Computed values

crystal & symmetry & system & method & remark & result \\
\hline
gallium zinc oxide (amorphous, 1 Ga per 1 Zn) & - & O atom (neighbours Ga at 1.87 Å (which has 5 O), Zn at 1.93 Å (4 O), Zn at 2.00 Å (3 O); 3.2 Å from the defect) at an O vacancy (charge 0; the missing O was bonded to 1 Ga and 3 Zn; nearest metals Zn at 1.6 Å, Zn at 1.6 Å, Zn at 1.9 Å, Ga at 2.2 Å and Ga at 3.2 Å), 1 eV broadening, energy scale calibrated to ZnO's measured peak & LAK with a full core hole on r²SCAN geometries & such values missed their lab check; a learned potential made the glass & oxygen K-edge XAS onset (0.25 Mb cross-section threshold) 531.81 eV; O K-edge XAS centroid (528–548 eV) 538.62 eV; E_peak (O K-edge XAS, peak 1 of 3) 533.1 eV; O K-edge NEXAFS peak energy (2nd peak out of 3) 534.7 eV; energy of the 3rd of 3 peaks in the O K-edge XAS spectrum 546.8 eV \\
InGaZnO₄ (R3m) containing 1.4×10²¹ cm⁻³ of Ta_Zn defects (11.1% of Zn sites) & - & crystal with Ga and Zn in separate layers, periodic array of neutral dopants, at the undoped r2SCAN lattice, site symmetry m & r²SCAN & not checked against measurements; another form is close in energy, and other methods may prefer it & supercell magnetic moment per dopant atom 1.05 μB; mean lattice strain Δa/a on cell relaxation 0.681 %; lattice strain parallel to c on releasing the cell constraint 1.019 %; lattice strain perpendicular to the c axis upon cell relaxation 0.512 %; (Δa/a)/N_dopant 5.00 Å^3; computed band gap change due to dopant-induced lattice strain alone -0.087 eV \\
interstitial hydrogen near the HfSiO₄/Si(001) heterointerface & - & 0.2 Å into the amorphous HfSiO4 from interface 1, the upper (001) face of Si against HfSiO4, bonded to 1 Hf + 1 Si at charge +1, bonded to 1 Si at charge -1, Fermi level at the VBM of Si, against H2 molecules & HISS & one site in one model; includes a wider rearrangement of the stack; not converged with the cell's size; not checked against measurements & defect formation energy E_f for q = +1 -1.29 eV \\
wurtzite AlN alloyed with Mg and Ge at 4.17% and 4.17% of the cation sites, respectively & - & stress-free, one quasi-random Al44Mg2Ge2N48 cell, lowest unconstrained path found for polarization reversal in 48 formula units & DFT-LDA & not checked against measurements & energy barrier for polarization reversal 92.4 meV per formula unit \\
inward chlorine diffusion at ScSi(010) (Sc-terminated) & - & axes c < a < b, 1.7 Cl atoms/nm², from its most stable site on the surface to that 2.15 to 4.3 Å deep & RPBE + harmonic transition-state theory on rescaled rev-vdW-DF2 geometries and vibrations & not checked against measurements; the saddle leads to a state with a displaced host atom & decimal logarithm of the rate constant k in reciprocal seconds at 200 °C -50.1; decimal logarithm of the rate constant k in reciprocal seconds at 300 °C -39.2; decimal logarithm of the rate constant k in reciprocal seconds at 400 °C -31.6 \\
c-BN & - & Ga_B center, neutral & r²SCAN + T-matrix & not checked against measurements & lowest resonance frequency of phonon scattering from scattering phase shifts, sharp and broad resonances alike 7.4 THz \\
excess La atom in non-crystalline Ru₃₇Ta₃₇N₂₆ & - & relaxed from the largest voids, mean over sites & r²SCAN & a learned potential made the glass & La Bader charge in the transition state for the lowest-barrier migration hop 1.42 e; La Bader volume in the transition state for the lowest-barrier migration hop 18.5 Å^3; local moment on the La atom at the top of the lowest migration barrier 0 μB; d_NN(La) at the saddle point of the lowest-barrier hop 2.38 angstrom \\
gallium zinc oxide (amorphous, 2 Ga per 1 Zn) & - & Ga atom (bonded to 4 O at 1.81 to 1.87 Å) (the 4th highest in coupling of 4 such), defect-free, quenched sample 6 & LAK on r²SCAN geometries & such values missed their lab check; a learned potential made the glass & C_Q (e²qQ/h) of ⁷¹Ga -14.8 MHz \\
β-Ga₂O₃ & No. 12 & Re_Ga center, on the Ga site with 4 O neighbours at a mean 1.84 Å, net spin 0 μB at charge +4 and 1 μB at charge +3, in a metastable form at charge +3 & r²SCAN & one vibration describes it poorly; from an extrapolated curve; such barriers missed their lab check, and real ones can be far lower & classical electron-capture energy barrier from the crossing of the configuration-coordinate curves, initial charge +4 0.76 eV \\
β-Si₃N₄(0001) covered with NH₂ (6.0 nm⁻²) and NH (6.0 nm⁻²) & - & band of the twist of NH2 bonded to Hf and Si (mixed with the wag of NH2 bonded to Hf and Si; the higher in wavenumber of 2 such; one mode per cell) at the reacting site before the step N-HfCl2(NH2)* + NH3 → N-HfCl(NH2)2* + HCl (earlier: HfCl4 binds at N-H and loses Cl as HCl, then NH3 replaces the grafted group's Cl with NH2, releasing HCl), 1.5 nm² cell & rev-vdW-DF2 & not checked against measurements & out-of-plane IR intensity per cell 19 km/mol \\
H adsorbed on clean Rh(100), coverage 3.5 nm⁻² & - & 1.15 nm² cell & RPBE//r²SCAN+rVV10 & r2SCAN+rVV10 missed its lab check on level shifts & Φ 5.07 eV; change in work function from the unmodified surface 0.15 eV \\
cubic ordered ZnSe₀.₂₅S₀.₇₅ & No. 215 & Sn_Se center, an ordered alloy & DD-RSH-CAM & - & closest tin–zinc distance, charge state -1 2.51 angstrom; off-center displacement of Sn (charge state -1) 0.01 angstrom; closest tin–zinc distance, charge state -2 2.45 angstrom; off-center displacement of Sn (charge state -2) 0.02 angstrom \\
amorphous mixed oxide of indium, gallium and zinc in the atomic proportions 2:1:3 & - & Zn atom (bonded to 4 O at 1.90 to 2.04 Å), defect-free, quenched sample 3 & LAK on r²SCAN geometries & such values missed their lab check; a learned potential made the glass & ⁶⁷Zn quadrupole coupling C_Q (eQV_zz/h) 22.9 MHz \\
α-cristobalite SiO2(101) with 4.9 single silanols per nm² & - & reaction O-Sn(NMe2)3* + H2 → O-SnH(NMe2)2* + HNMe2 (co-reactant's ligand exchange; following O-H* + Sn(NMe2)4 → O-Sn(NMe2)3* + HNMe2; the grafted Sn is bonded to one O of the surface), 1.63 nm² cell & transition-state theory on rev-vdW-DF2//r²SCAN+rVV10 & r2SCAN+rVV10 missed its lab check on barriers & base-10 logarithm of the forward reaction rate (s⁻¹ per vacant site) for the gaseous reactant at 1 Torr and 100 °C -5.4; base-10 logarithm of the forward reaction rate (s⁻¹ per vacant site) for the gaseous reactant at 1 Torr and 200 °C -3.4; base-10 logarithm of the forward reaction rate (s⁻¹ per vacant site) for the gaseous reactant at 1 Torr and 300 °C -2.2; base-10 logarithm of the forward reaction rate (s⁻¹ per vacant site) for the gaseous reactant at 1 Torr and 400 °C -1.3 \\
anatase TiO₂ co-doped with 1 B and 1 Ta on Ti sites per 16 formula units & - & lowest arrangement found, stress-free, space group P1 & r²SCAN+rVV10 & not checked against measurements & average length of the bonds to titanium 1.943 angstrom; d_min of Ti bonds 1.799 angstrom; effective number of nearest neighbors around Ti 5.9; largest deviation of Ti from its ideal lattice site 0.16 angstrom; average length of the bonds to tantalum 1.956 angstrom; d_min of Ta bonds 1.858 angstrom \\
antipolar Pbca-Hf₀.₂₅Zr₀.₇₅O₂ with 6.25% of the host cations replaced by lanthanum and 1.56% of the oxygen sites left vacant to compensate & - & stress-free, one quasi-random Zr23Hf7La2O63 cell & r²SCAN+rVV10 & - & volume/cation 34.13 Å^3 \\
Br-covered GaAs(110) at a coverage of 11.8 Br atoms/nm², starting from the clean surface & - & reaction 1/2 Br2(g) → Br(surface), 1.35 nm² cell & HSE06//r²SCAN+rVV10 & r2SCAN+rVV10 missed its lab check on metals; a rebuilt layer, which a real surface needn't reach & average reaction energy from zero to this coverage -1.16 eV; mean energy of reaction for raising the coverage from 8.9 per nm² to this value -0.73 eV \\
AlN & - & Mg_Al-Zn_Al pair, charge +1, spin 3/2, about C1 symmetry, nucleus: Mg with 4 N at 1.98 to 2.25 Å, part of the defect, 2.25 Å from the atom with the most spin & HSE & the ground state is unsure; the isotropic part lacks core polarization & ²⁵Mg Fermi contact term a_iso 4.53 MHz; anisotropic ²⁵Mg hyperfine coupling constant b (A∥ = a + 2b) -0.58 MHz \\
F added to a regular Si-Si bond near the interface of SiO₂ on Si-strained Si₀.₅Ge₀.₅(001) & - & 1.6 Å into the Si0.5Ge0.5 from interface 1 & r²SCAN & one site in one model; its depth differs with its charge; not checked against measurements & defect passivation energy with a reservoir of F₂ molecules and a mid-gap Fermi level in Si₀.₅Ge₀.₅ (negative for an exothermic reaction) -3.14 eV; passivation ΔE (exothermic negative) for reaction with HF giving off 1/2 H₂, Fermi level at gap center of Si₀.₅Ge₀.₅ -0.32 eV \\
4H-SiC & - & B_C-Ge_Si pair, 4H polytype, charge +1, spin 1, on the hexagonal site of Si and the quasi-cubic site of C, about C1 symmetry, nucleus: C with 4 Si at 1.88 to 1.90 Å, 3.04 Å from the atom with the most spin & PBEsol on HSE06 geometries & the ground state is unsure & ¹³C Fermi contact term a 3.69 MHz; anisotropic ¹³C HFC A_aniso (A∥ = A_iso + 2A_aniso) 2.92 MHz; Voronoi atomic spin population ρ 0.070 electrons \\
amorphous indium gallium zinc oxide (In:Ga:Zn = 3:1:1 in atomic ratio) with interstitial oxygen & - & at a site where it rests at charge 0 as a peroxide ion, with O bonded to In at 2.23 Å, In at 2.26 Å, and O bonded to In at 2.08 Å, Ga at 2.14 Å, Fermi level at the conduction band minimum, against ½O2 & DD-PBE0 & a learned potential made the glass; not checked against measurements, and a related check on crystals missed; one site in one model; includes a lasting rearrangement of the glass & E^f (q = -2) -1.04 eV \\
amorphous mixed oxide of indium, gallium and zinc in the atomic proportions 1:3:2 & - & H on metal at an O vacancy holding one H (charge -1; with two electrons trapped on metals) & r²SCAN & such values missed their lab check, which had only other elements; a learned potential made the glass; some sites may ionize in a larger cell; some sites aren't minima in HSE06; some sites include a lasting rearrangement of the glass; most sites are probably less stable than at charge +1 & mean magnitude of the nuclear quadrupole coupling constant C_Q of ²H over the 3 sites bonded to 1 In and 1 Ga 0.062 MHz; mean magnitude of the nuclear quadrupole coupling constant C_Q of ²H over the 3 sites bonded to 1 In and 1 Zn 0.048 MHz \\
the reaction Ti(CH3)2Cp2* → Ti(CH2)(CH3)Cp2* + H* on Si-terminated C54-TiSi2(111) precovered with 2.8 (Cp) per nm² & - & 1.82 nm² cell & r²SCAN+rVV10//rev-vdW-DF2 & the same calculation in rev-vdW-DF2 missed its lab check on clean surfaces' barriers; the layer rearranges into a higher form than its reference, and a lower one may exist & activation energy from the adsorbed reactant 1.11 eV; ΔE_a,app (covered − clean), with gas-phase reference states 0.49 eV \\
an extra Sb atom in amorphous Ru80P20 & - & relaxed from the largest voids, mean over sites & r²SCAN & this method missed its lab check; a learned potential made the glass; other atoms move most in some hops; single hops understate the barrier to diffusion & smallest single-jump activation barrier 1.48 eV \\
Si(100)-(2×1), with one H on each dimer atom & - & etch step (*Si)2(*SiH)SiF + HF(g) + H2O(g) → (*Si)(*SiH)SiF2 + *SiH + H2O(g) (HF breaking the Si-Si back bond, with H2O as the proton's relay; doped with As; As in place of a subsurface Si, two bonds from the site), 1.18 nm² cell & r²SCAN+rVV10 & not checked against measurements; a state is metallic, and so sensitive to the k-mesh & coadsorption energy E_coads of both reactant molecules (negative = bound) -0.95 eV; reaction energy E_rxn (separated reactants to separated products, best of the sites sampled) -0.82 eV \\
cubic AlSb & No. 216 & aluminum recoil atom, bonded to 4 Sb, 144-atom cell at 0 K, kicked about 3° off [110], 38° from pointing at a bonded neighbour, on a line that passes 0.2 Å from the Al atom 4.4 Å ahead, one trajectory after a recoil of 11.9 eV & r²SCAN & not checked against measurements & excess energy of the relaxed damaged cell over the undamaged cell 2.58 eV \\
reaction SiH₂I₂* → SiHI₂* + H* on Si-terminated PtSi(011) (axes b < a < c) precovered with 10.1 F per nm² & - & 1.58 nm² cell & harmonic transition-state theory on RPBE//rev-vdW-DF2 & the surface itself rearranges; the layer rearranges into a lower form than its reference; an adsorbed state may be short-lived; it may split as it lands; the layer has a lower arrangement that the search missed; counts from the reactant's rearranged layer; the top may be too high, as its layer is in a higher form than the reactant's; may include a further rebuilding of the surface; the reactant is unbound in this method, so this means little & log10(k_f/s⁻¹) at 200 °C 0.4; log10(k_f/s⁻¹) at 300 °C 2.4; log10(k_f/s⁻¹) at 400 °C 3.7 \\
amorphous HfOF2 & - & reaction Hf(C2H5)3* + F* → Hf vacancy + HfF(C2H5)3(g) at a top Hf atom (originally bonded to 6 F), 1.39 nm² cell & r²SCAN+rVV10 & not checked against measurements; one site of one small amorphous model & energy to desorb the etch product 2.90 eV \\
otherwise H-terminated diamond (111) surface & - & reaction SiH2(g) → SiH2* (addition to dangling bonds; one Si atom bonds to the bare site) at a bare C atom, a neighbouring C bears H, 0.88 nm² cell & ωB97M-V//r²SCAN+rVV10 & not checked against measurements; a structure isn't fully relaxed & reaction energy from separated reactants to product -2.56 eV \\
the gas-phase dissociative electron attachment e⁻ + MgCp(OSiMe3) → Mg(OSiMe3) + Cp⁻ & - & - & r²SCAN-D4//ωB97X-D3(BJ) & not checked against measurements & thermochemical threshold E_th(0 K) 1.71 eV \\
CuAlP₂S₆ monolayer with the CuInP₂S₆ prototype structure & - & uniform polarization reversal at fixed lattice & r²SCAN+rVV10 & not checked against measurements & switching barrier 166.35 meV per 10-atom cell \\
hexagonal Pd₂Si & No. 189 & W_Si center, the lowest of the inequivalent sites & RPBE on r²SCAN geometries & not checked against measurements & dissolution energy of W with elemental bulk W and Si as reference states 3.40 eV \\